Relaxed structures from a DFT study of these cases:
- an As vacancy with added NH near the interface of Al2O3 on cation-terminated In0.5Ga0.5As(001)
- an As vacancy near the interface of Al2O3 on cation-terminated In0.5Ga0.5As(001)

They can include metastable forms and reference structures, such as a clean host or a free molecule. Learned potentials proposed many of the starting structures, and made any amorphous part.

A periodic cell (Al58As47Ga28H3In28NO98, net moment 1 μB), relaxed in r2SCAN:
263
Lattice="11.849 0 0 0 11.7451 0 0.4268 0.5867 31.418" pbc="T T T"
In 6.523 5.644 0.018
In 0.478 0.119 0.067
Ga 9.094 3.147 0.098
O 7.884 10.601 0.143
Ga 2.674 3.323 0.249
In 11.438 6.607 0.274
In 6.14 0.066 0.476
Ga 2.911 9.167 0.847
Ga 8.984 9.279 0.86
As 4.398 4.742 1.519
As 7.663 1.817 1.661
As 10.266 4.712 1.66
As 7.543 7.469 1.748
As 1.699 1.67 1.828
As 1.559 7.465 1.827
As 10.566 10.78 1.886
As 4.427 10.619 2.005
In 0.061 3.218 3.124
In 5.939 3.269 3.087
Ga 9.04 0.367 3.227
Ga 3.117 6.08 3.193
Ga 8.895 6.073 3.246
In 6.01 8.96 3.291
In 0.097 9.112 3.322
Ga 3.02 0.34 3.399
As 1.707 4.628 4.635
As 7.658 10.535 4.619
As 4.482 1.786 4.718
As 10.33 1.834 4.718
As 7.54 4.626 4.699
As 4.352 7.579 4.735
As 10.314 7.564 4.675
As 1.704 10.537 4.8
In 6.062 0.234 6.136
In 0.113 6.118 6.122
Ga 8.976 9.066 6.133
In 11.907 0.302 6.172
Ga 3.057 3.202 6.158
Ga 8.944 3.221 6.19
In 5.992 6.125 6.182
Ga 3.046 9.063 6.235
As 1.694 1.741 7.634
As 7.619 1.715 7.645
As 4.404 4.648 7.644
As 10.35 4.674 7.622
As 7.6 7.622 7.618
As 4.451 10.534 7.633
As 10.325 10.533 7.614
As 1.669 7.582 7.653
Ga 3.065 0.248 9.078
Ga 8.987 0.249 9.108
In 6.019 3.188 9.111
In 11.93 3.192 9.115
Ga 3.038 6.1 9.098
Ga 8.983 6.151 9.068
In 6.006 9.058 9.134
In 11.914 9.075 9.101
As 7.641 4.677 10.545
As 1.682 10.543 10.546
As 4.427 1.699 10.563
As 10.36 1.7 10.593
As 1.676 4.664 10.587
As 4.413 7.533 10.565
As 10.334 7.586 10.568
As 7.615 10.535 10.579
Ga 3.052 3.158 12.004
Ga 9.018 3.226 12.027
Ga 2.996 8.992 11.962
Ga 8.964 9.05 12.028
In 6.055 0.283 12.063
In 11.995 0.274 12.087
In 6.045 6.102 12.057
In 11.924 6.129 12.068
As 4.381 10.456 13.352
As 7.634 1.822 13.515
As 4.424 4.593 13.481
As 7.648 7.557 13.533
As 10.372 10.485 13.466
As 1.702 1.807 13.574
As 10.378 4.648 13.576
As 1.626 7.633 13.554
Ga 9.1 0.336 14.84
Ga 3.034 11.878 14.805
Ga 2.954 6.01 14.854
In 5.953 9.047 14.859
In 5.995 3.217 15.072
Ga 9.057 6.135 15.06
In 11.723 8.929 15.105
In 0.253 3.411 15.165
N 1.899 4.776 16.039
As 7.654 10.599 16.146
H 2.595 4.033 16.208
As 4.668 1.256 16.296
As 4.425 7.449 16.325
As 1.575 10.578 16.291
As 10.455 1.68 16.488
As 7.692 4.566 16.541
As 10.449 7.305 16.744
Ga 2.911 8.95 17.5
Ga 8.845 8.998 17.499
In 6.416 6.472 17.749
In 0.363 0.411 18.031
Ga 8.956 2.885 18.018
In 1.674 5.63 18.024
O 1.536 7.74 18.142
In 6.518 11.945 18.073
Ga 3.454 1.871 18.186
O 7.34 8.208 18.396
O 1.642 2.048 18.599
O 7.958 1.524 18.938
O 4.403 3.246 19.006
O 3.332 9.868 18.96
H 9.692 3.769 19.056
O 8.758 10.194 19.083
O 3.378 5.919 19.456
O 4.045 0.805 19.647
O 0.831 4.606 19.709
Al 0.867 8.264 19.65
O 5.936 10.543 19.723
Al 4.66 4.763 19.778
O 6.069 5.843 19.764
O 11.29 9.233 19.801
Al 7.265 9.356 19.761
O 11.684 11.683 19.992
Al 1.214 2.92 20.08
Al 10.161 10.661 20.124
Al 4.139 10.825 20.104
O 11.832 7.044 20.64
Al 4.43 2.255 20.72
Al 8.044 1.473 20.76
O 11.514 2.5 20.801
O 2.239 8.285 20.813
O 6.306 2.18 20.931
Al 3.138 6.814 20.949
O 9.614 0.528 21.113
O 2.644 2.934 21.131
Al 0.486 5.5 21.186
O 7.183 8.252 21.194
Al 6.232 6.72 21.329
O 4.806 4.033 21.405
Al 10.9 8.41 21.443
O 8.591 3.109 21.506
O 9.52 9.648 21.483
Al 11.465 0.833 21.62
O 3.245 10.596 21.743
Al 10.329 3.279 21.921
Al 6.773 3.685 21.933
O 2.159 5.657 21.927
O 4.577 6.935 21.924
O 7.404 11.926 21.953
O 4.365 1.131 22.216
O 10.967 4.927 22.163
O 6.965 5.458 22.345
Al 2.165 9.248 22.327
O 1.288 0.921 22.379
Al 3.078 4.107 22.454
O 9.828 7.426 22.49
Al 8.426 8.61 22.541
O 0.341 9.114 22.493
Al 6.045 1.062 22.656
Al 9.022 11.488 22.815
Al 2.891 12.037 22.842
O 10.894 11.472 23.041
O 11.055 2.348 23.241
O 6.558 2.7 23.381
Al 10.294 6.032 23.446
O 2.869 8.106 23.541
O 1.619 3.775 23.604
O 4.173 4.777 23.696
O 8.549 9.994 23.727
Al 1.086 2.068 23.78
Al 3.804 6.58 23.801
Al 11.864 10.276 23.819
O 7.581 7.716 23.861
O 8.88 1.189 23.95
Al 7.297 6.006 24.037
O 1.859 10.384 24
O 8.974 5.194 24.223
O 6.226 0.463 24.408
O 2.827 1.302 24.351
O 11.756 6.376 24.403
Al 7.381 1.785 24.624
Al 1.186 5.129 24.727
O 5.279 6.833 24.719
Al 10.351 1.699 24.893
Al 2.43 8.995 25.017
Al 8.182 8.956 25.136
O 12.127 1.46 25.224
Al 5.065 4.664 25.234
O 6.824 4.809 25.242
O 2.631 5.979 25.228
O 11.052 9.585 25.218
O 6.372 9.562 25.416
O 9.486 7.594 25.558
Al 8.567 4.161 25.708
Al 11.417 7.795 25.681
O 10.27 3.381 25.772
Al 3.717 1.476 25.882
Al 5.414 8.171 25.89
Al 6.107 11.238 25.886
O 4.652 3.041 25.958
O 7.861 2.546 26.081
O 1.27 8.34 26.147
O 3.742 8.782 26.152
O 9.774 0.521 26.277
O 1.056 4.327 26.307
O 4.597 11.824 26.551
O 8.615 9.726 26.714
Al 10.31 10.528 26.695
Al 0.765 1.068 26.839
O 4.548 5.377 26.885
Al 2.64 5.129 27.013
O 11.169 6.592 27.035
O 2.419 1.511 27.123
Al 11.44 3.686 27.094
Al 9.402 6.673 27.058
O 6.607 7.48 27.064
O 12.12 11.192 27.052
O 8.754 5.061 27.25
O 6.972 12.077 27.226
Al 8.489 1.296 27.381
Al 2.619 8.131 27.545
Al 4.877 3.681 27.728
O 11.57 2.087 27.864
O 1.94 6.49 27.955
Al 7.654 8.852 28.046
Al 5.625 6.346 28.107
O 3.125 3.836 28.201
O 10.844 9.466 28.206
O 4.194 7.595 28.345
Al 12.134 6.232 28.439
O 6.079 9.718 28.438
Al 5.436 12.134 28.372
O 4.933 2.116 28.473
O 8.83 2.687 28.539
O 6.292 4.629 28.451
O 8.885 7.477 28.473
Al 12.233 10.432 28.611
Al 8.035 4.237 28.718
O 11.775 4.519 28.684
O 1.984 9.547 28.653
Al 3.099 1.977 28.763
O 9.256 12.07 28.833
Al 10.586 1.426 29.232
O 3.73 11.922 29.153
Al 5.2 8.574 29.413
Al 10.014 8.492 29.465
O 8.459 9.519 29.526
O 6.179 7.116 29.733
O 11.459 7.206 29.673
O 11.774 11.787 29.712
Al 3.037 10.485 29.75
Al 8.093 11.175 29.801
O 6.533 12.04 29.844
O 1.73 2.151 29.911
Al 0.651 3.557 30.027
O 8.331 4.764 30.431
O 10.906 2.696 30.566
O 4.18 9.378 30.568
H 4.127 3.261 30.681
O 1.505 4.671 31.071
O 10.468 8.816 31.186
O 2.137 10.773 31.231

A periodic cell (Al58As47Ga28H3In28NO98, charge -1), relaxed in r2SCAN:
263
Lattice="11.849 0 0 0 11.7451 0 0.4268 0.5867 31.418" pbc="T T T"
In 6.527 5.647 0.018
In 0.468 0.132 0.055
Ga 9.103 3.155 0.099
O 7.892 10.611 0.119
Ga 2.669 3.336 0.248
In 11.444 6.614 0.267
In 6.152 0.079 0.458
Ga 2.914 9.193 0.847
Ga 8.989 9.291 0.847
As 4.395 4.76 1.529
As 7.666 1.831 1.664
As 10.272 4.728 1.666
As 7.545 7.489 1.749
As 1.69 1.688 1.827
As 1.56 7.491 1.83
As 10.562 10.795 1.888
As 4.436 10.645 2.002
In 0.068 3.238 3.148
In 5.945 3.291 3.099
Ga 9.043 0.386 3.243
Ga 3.12 6.113 3.209
Ga 8.9 6.098 3.255
In 6.017 8.988 3.304
In 0.098 9.136 3.334
Ga 3.026 0.369 3.402
As 7.657 10.565 4.647
As 4.483 1.815 4.731
As 10.33 1.856 4.739
As 1.71 4.665 4.655
As 7.544 4.654 4.71
As 10.315 7.592 4.692
As 4.357 7.615 4.756
As 1.706 10.57 4.806
In 6.06 0.271 6.172
In 11.916 0.328 6.204
Ga 3.072 3.246 6.183
Ga 8.946 3.254 6.218
In 0.106 6.147 6.157
In 6.002 6.158 6.208
Ga 8.98 9.096 6.166
Ga 3.046 9.108 6.261
As 1.694 1.799 7.646
As 10.334 10.559 7.649
As 7.615 1.759 7.679
As 4.426 4.681 7.681
As 10.336 4.71 7.662
As 1.672 7.617 7.672
As 7.61 7.649 7.652
As 4.437 10.588 7.671
Ga 3.062 0.34 9.122
Ga 8.99 0.29 9.14
Ga 3.046 6.142 9.128
Ga 8.976 6.183 9.146
In 6.046 3.241 9.191
In 11.933 3.237 9.154
In 6.003 9.093 9.153
In 11.911 9.082 9.152
As 1.667 10.613 10.543
As 4.411 1.794 10.633
As 10.355 1.753 10.623
As 1.675 4.719 10.615
As 4.42 7.571 10.59
As 10.359 7.584 10.648
As 7.615 10.567 10.584
As 7.646 4.731 10.665
Ga 2.999 9.073 11.941
In 6.077 0.347 12.066
In 11.944 0.276 12.117
Ga 3.041 3.286 12.111
Ga 9.07 3.278 12.139
Ga 8.947 9.068 12.052
In 5.974 6.134 12.185
In 11.963 6.128 12.194
As 4.435 10.486 13.327
As 7.626 1.874 13.54
As 1.642 7.774 13.538
As 10.251 10.566 13.5
As 1.681 1.803 13.554
As 7.66 7.584 13.581
As 4.27 4.776 13.682
As 10.517 4.582 13.757
Ga 3.103 11.94 14.746
In 6.06 9.199 14.901
Ga 9.031 0.411 14.977
In 5.935 3.26 15.041
In 11.648 8.973 15.027
Ga 9.088 6.122 15.101
Ga 2.852 6.378 15.199
In 12.03 2.964 15.441
H 2.442 4.052 15.937
As 1.578 10.577 16.13
As 4.62 1.326 16.286
As 7.547 10.766 16.322
As 4.577 7.718 16.44
As 7.709 4.516 16.516
As 10.478 1.317 16.732
N 1.885 3.685 16.711
As 10.449 7.399 16.732
Ga 2.865 9.062 17.506
Ga 8.829 9.081 17.484
Ga 3.088 2.502 17.643
In 1.818 5.651 17.741
In 6.482 6.44 17.715
Ga 8.968 2.742 17.992
O 1.585 7.79 18.135
In 6.169 12.063 18.259
O 7.446 8.125 18.39
In 1.034 11.625 18.437
O 1.754 1.801 18.772
O 7.862 1.477 18.942
O 4.3 3.269 18.904
H 9.608 3.692 19.043
O 2.812 10.246 18.98
O 8.721 10.169 19.151
O 3.396 5.951 19.374
O 4.439 0.694 19.599
O 0.9 4.588 19.566
Al 0.887 8.253 19.633
Al 4.648 4.768 19.701
O 6.077 5.827 19.733
Al 7.229 9.268 19.724
O 5.723 10.181 19.661
O 11.287 9.208 19.757
Al 1.218 2.893 20.032
Al 10.158 10.653 20.133
Al 4.073 10.786 20.107
O 11.737 11.598 20.145
Al 4.41 2.222 20.57
O 11.87 7.035 20.622
Al 8.041 1.47 20.739
O 11.526 2.49 20.78
O 2.288 8.297 20.786
O 6.304 2.2 20.913
Al 3.15 6.793 20.891
O 9.616 0.526 21.112
O 2.642 2.905 21.098
Al 0.521 5.453 21.054
O 7.219 8.204 21.189
O 4.793 4.035 21.322
Al 6.235 6.697 21.296
Al 10.916 8.393 21.417
O 8.594 3.103 21.49
O 9.57 9.648 21.518
Al 11.463 0.841 21.668
O 3.229 10.602 21.758
Al 10.334 3.271 21.872
Al 6.759 3.684 21.89
O 2.174 5.625 21.852
O 4.578 6.927 21.895
O 7.377 11.918 21.914
O 11.008 4.91 22.085
O 4.334 1.171 22.175
O 6.975 5.443 22.314
Al 2.165 9.238 22.323
O 1.289 0.917 22.405
Al 3.109 4.083 22.39
O 9.844 7.4 22.464
Al 8.443 8.59 22.525
O 0.347 9.108 22.47
Al 6.019 1.09 22.597
Al 9.005 11.473 22.797
Al 2.904 12.065 22.831
O 10.876 11.484 23.097
O 11.051 2.338 23.209
O 6.544 2.713 23.353
Al 10.344 5.992 23.378
O 2.864 8.089 23.529
O 1.641 3.77 23.578
O 4.189 4.772 23.647
Al 3.813 6.569 23.746
O 8.523 9.981 23.715
Al 1.106 2.076 23.779
O 7.587 7.692 23.85
Al 11.859 10.259 23.809
O 8.857 1.183 23.927
Al 7.374 5.973 23.985
O 1.842 10.354 24.013
O 9.023 5.16 24.177
O 6.198 0.472 24.372
O 2.839 1.299 24.353
O 11.767 6.355 24.384
Al 7.358 1.791 24.589
Al 1.205 5.113 24.699
O 5.247 6.815 24.724
Al 10.35 1.669 24.85
Al 2.42 8.969 25.011
Al 8.171 8.939 25.122
O 12.129 1.477 25.214
Al 5.075 4.72 25.205
O 6.85 4.824 25.212
O 2.649 5.955 25.21
O 11.046 9.557 25.206
O 6.358 9.553 25.403
O 9.475 7.578 25.556
Al 8.583 4.146 25.683
Al 11.409 7.769 25.663
O 10.27 3.358 25.754
Al 6.1 11.24 25.848
Al 3.732 1.494 25.871
O 4.659 3.07 25.934
Al 5.402 8.159 25.878
O 7.852 2.539 26.056
O 1.263 8.314 26.144
O 9.776 0.503 26.247
O 3.732 8.775 26.153
O 1.06 4.319 26.285
O 4.602 11.832 26.538
O 8.61 9.713 26.701
Al 10.308 10.512 26.674
Al 0.77 1.064 26.821
O 4.558 5.389 26.886
Al 2.645 5.127 26.99
O 11.165 6.578 27.026
O 12.12 11.188 27.035
O 2.423 1.513 27.109
Al 11.445 3.674 27.067
Al 9.398 6.662 27.052
O 6.596 7.484 27.064
O 8.76 5.045 27.232
O 6.975 12.065 27.198
Al 8.492 1.284 27.345
Al 2.614 8.127 27.544
Al 4.885 3.687 27.702
O 11.574 2.08 27.85
O 1.941 6.48 27.946
Al 7.649 8.848 28.035
Al 5.622 6.349 28.11
O 3.131 3.836 28.184
O 10.843 9.463 28.195
Al 5.44 12.133 28.346
O 4.938 2.119 28.446
O 6.301 4.629 28.443
Al 12.134 6.223 28.427
O 4.186 7.599 28.356
O 6.082 9.722 28.444
O 8.843 2.675 28.518
O 8.882 7.468 28.468
Al 12.227 10.438 28.6
Al 3.104 1.982 28.744
Al 8.043 4.227 28.703
O 11.776 4.51 28.663
O 1.978 9.55 28.651
O 9.255 12.059 28.803
O 3.735 11.926 29.139
Al 10.569 1.437 29.209
Al 5.198 8.579 29.416
Al 10.014 8.488 29.453
O 8.459 9.514 29.514
O 6.176 7.118 29.736
O 11.459 7.197 29.665
Al 3.036 10.494 29.743
O 11.766 11.794 29.7
Al 8.091 11.173 29.777
O 6.538 12.051 29.824
O 1.739 2.155 29.901
Al 0.653 3.557 30.01
O 8.338 4.758 30.42
O 10.906 2.699 30.555
O 4.178 9.391 30.568
H 4.13 3.286 30.681
O 1.5 4.677 31.054
O 10.472 8.823 31.174
O 2.142 10.795 31.226

A periodic cell (Al58As47Ga28H3In28NO98, net moment 1 μB), relaxed in r2SCAN:
263
Lattice="11.849 0 0 0 11.7451 0 0.4268 0.5867 31.418" pbc="T T T"
In 6.534 5.627 0.022
In 0.468 0.115 0.057
Ga 9.107 3.133 0.1
O 7.897 10.601 0.121
Ga 2.669 3.305 0.24
In 11.439 6.605 0.272
In 6.15 0.061 0.453
Ga 8.988 9.279 0.847
Ga 2.921 9.173 0.863
As 4.399 4.731 1.525
As 7.669 1.806 1.666
As 10.278 4.707 1.666
As 1.698 1.662 1.83
As 1.565 7.463 1.834
As 7.554 7.467 1.751
As 10.566 10.774 1.892
As 4.448 10.624 2.012
In 0.076 3.218 3.134
In 5.948 3.265 3.09
Ga 9.044 0.361 3.238
Ga 3.127 6.076 3.201
Ga 8.908 6.073 3.25
In 6.025 8.96 3.299
In 0.104 9.111 3.327
Ga 3.032 0.343 3.401
As 7.664 10.534 4.647
As 4.491 1.788 4.731
As 10.341 1.832 4.729
As 1.721 4.625 4.659
As 7.551 4.624 4.705
As 4.364 7.58 4.747
As 10.322 7.566 4.69
As 1.715 10.539 4.804
In 0.123 6.122 6.136
In 6.063 0.239 6.158
In 11.922 0.302 6.181
Ga 3.078 3.2 6.186
Ga 8.956 3.224 6.199
In 6.008 6.127 6.191
Ga 3.055 9.067 6.243
Ga 8.988 9.066 6.156
As 10.356 4.679 7.639
As 7.615 7.616 7.645
As 10.345 10.537 7.637
As 1.712 1.728 7.66
As 7.63 1.721 7.662
As 4.43 4.654 7.673
As 1.68 7.59 7.668
As 4.45 10.536 7.658
Ga 3.068 0.234 9.127
Ga 8.999 0.256 9.12
In 6.051 3.199 9.146
In 11.955 3.205 9.116
Ga 3.056 6.116 9.112
Ga 8.999 6.15 9.104
In 6.018 9.063 9.147
In 11.929 9.075 9.128
As 4.44 1.71 10.58
As 10.377 1.721 10.591
As 1.685 4.691 10.592
As 7.663 4.694 10.61
As 4.42 7.553 10.593
As 10.357 7.583 10.61
As 1.684 10.513 10.619
As 7.638 10.53 10.59
Ga 3.066 3.196 11.996
In 6.076 0.282 12.059
In 11.951 0.261 12.102
Ga 9.074 3.24 12.064
In 6.044 6.141 12.101
In 11.966 6.15 12.118
Ga 3.006 8.954 12.06
Ga 8.975 9.044 12.055
As 4.413 10.468 13.374
As 1.705 1.811 13.508
As 7.684 1.809 13.487
As 4.446 4.593 13.501
As 10.336 10.491 13.516
As 10.469 4.643 13.648
As 7.653 7.585 13.588
As 1.71 7.501 13.7
Ga 3.12 11.997 14.761
Ga 9.037 0.323 14.909
In 5.951 9.077 14.936
In 6.041 3.176 15.011
Ga 3.032 5.786 15.111
Ga 9.031 6.084 15.064
In 11.852 9.008 15.067
In 0.341 3.307 15.221
As 1.656 10.698 16.231
As 4.51 1.511 16.324
N 2.108 4.4 16.264
As 7.376 10.858 16.275
As 4.45 7.441 16.412
As 10.451 1.659 16.492
As 7.679 4.568 16.534
As 10.267 7.592 16.631
H 1.582 4.969 16.946
Ga 2.871 8.974 17.425
Ga 3.047 3.031 17.469
Ga 8.675 9.242 17.463
In 6.454 6.473 17.807
In 0.468 0.524 18.012
Ga 8.925 2.862 18.002
O 1.463 7.981 18.171
In 6.073 0.463 18.292
In 11.957 6.314 18.413
O 7.343 8.238 18.382
O 1.588 2.285 18.451
O 7.886 1.532 18.9
O 4.281 3.409 18.855
H 9.674 3.754 19.028
O 2.828 10 19.086
O 8.744 10.224 19.123
O 3.444 6.101 19.482
O 4.291 0.737 19.568
Al 1.352 9.004 19.588
Al 4.606 4.877 19.741
O 5.735 10.317 19.684
O 0.794 4.707 19.769
O 6.126 5.831 19.791
Al 7.222 9.354 19.769
O 11.5 9.359 19.855
O 11.702 11.792 19.939
Al 1.175 3.028 20.009
Al 10.208 10.683 20.117
Al 4.037 10.816 20.129
Al 4.364 2.28 20.534
O 11.723 6.981 20.527
Al 8.048 1.502 20.721
O 6.29 2.223 20.847
O 11.505 2.543 20.783
O 2.613 2.946 21.048
Al 3.135 6.848 20.974
O 2.244 8.324 20.957
O 9.617 0.528 21.096
O 7.211 8.244 21.19
O 4.768 4.041 21.323
Al 0.497 5.547 21.269
Al 6.227 6.736 21.35
Al 10.999 8.393 21.373
O 9.588 9.601 21.424
O 8.593 3.124 21.472
Al 11.461 0.887 21.618
O 3.206 10.633 21.788
Al 10.327 3.312 21.913
Al 6.731 3.71 21.869
O 7.378 11.947 21.885
O 2.17 5.695 21.986
O 4.582 6.964 21.977
O 4.328 1.22 22.138
O 10.984 4.932 22.236
O 6.949 5.455 22.348
O 1.281 0.941 22.372
Al 3.096 4.096 22.405
O 9.895 7.436 22.495
Al 8.491 8.587 22.503
O 0.35 9.076 22.541
Al 2.168 9.266 22.471
Al 6.01 1.104 22.57
Al 9.012 11.5 22.783
Al 2.904 12.128 22.799
O 10.89 11.465 23.023
O 11.041 2.326 23.212
O 6.545 2.709 23.316
Al 10.296 6.055 23.487
O 1.628 3.765 23.58
O 2.902 8.115 23.632
O 4.189 4.759 23.665
O 8.556 9.99 23.677
Al 1.074 2.075 23.774
Al 3.824 6.569 23.777
O 7.605 7.704 23.833
Al 11.83 10.255 23.83
O 8.858 1.185 23.921
Al 7.293 5.998 24.036
O 1.815 10.349 24.075
O 8.97 5.192 24.233
O 6.19 0.473 24.345
O 2.826 1.308 24.338
O 11.778 6.376 24.43
Al 7.35 1.793 24.569
Al 1.205 5.115 24.715
O 5.29 6.805 24.732
Al 10.335 1.679 24.87
Al 2.424 8.992 25.098
Al 8.187 8.951 25.099
O 12.114 1.455 25.212
Al 5.051 4.678 25.228
O 6.816 4.79 25.237
O 2.659 5.936 25.239
O 11.035 9.566 25.237
O 6.364 9.551 25.389
O 9.488 7.571 25.548
Al 8.553 4.144 25.697
Al 11.422 7.78 25.7
O 10.255 3.357 25.761
Al 6.091 11.239 25.826
Al 3.714 1.475 25.867
O 4.641 3.043 25.949
Al 5.411 8.16 25.888
O 7.843 2.521 26.047
O 9.765 0.499 26.248
O 1.263 8.32 26.211
O 3.746 8.758 26.22
O 1.052 4.304 26.294
O 4.588 11.812 26.517
O 8.604 9.703 26.697
Al 10.297 10.511 26.697
Al 0.757 1.051 26.824
O 4.55 5.367 26.905
Al 2.638 5.105 27.01
O 11.157 6.568 27.043
Al 9.392 6.65 27.048
O 2.412 1.492 27.107
Al 11.434 3.666 27.074
O 6.583 7.474 27.08
O 12.11 11.179 27.058
O 8.744 5.036 27.247
O 6.961 12.05 27.188
Al 8.475 1.272 27.343
Al 2.617 8.097 27.599
Al 4.877 3.665 27.722
O 11.564 2.069 27.854
O 1.934 6.451 27.974
Al 7.641 8.835 28.033
Al 5.614 6.332 28.128
O 3.122 3.808 28.199
O 10.835 9.449 28.207
Al 5.434 12.101 28.343
Al 12.124 6.204 28.441
O 4.178 7.56 28.416
O 6.069 9.711 28.447
O 4.932 2.089 28.451
O 8.824 2.656 28.523
O 6.289 4.61 28.469
O 8.876 7.459 28.462
Al 12.222 10.418 28.616
Al 3.098 1.951 28.743
Al 8.034 4.212 28.715
O 11.766 4.491 28.675
O 1.97 9.526 28.69
O 9.251 12.037 28.793
O 3.728 11.898 29.133
Al 10.563 1.414 29.211
Al 5.205 8.564 29.436
Al 10.004 8.47 29.456
O 8.449 9.496 29.52
O 6.198 7.11 29.748
O 11.445 7.177 29.677
O 11.754 11.773 29.716
Al 3.036 10.475 29.763
Al 8.09 11.157 29.778
O 6.537 12.032 29.824
O 1.735 2.127 29.906
Al 0.651 3.532 30.009
O 8.34 4.739 30.432
O 10.901 2.675 30.559
O 4.189 9.381 30.589
H 4.14 3.255 30.685
O 1.498 4.644 31.064
O 10.468 8.809 31.178
O 2.15 10.784 31.25
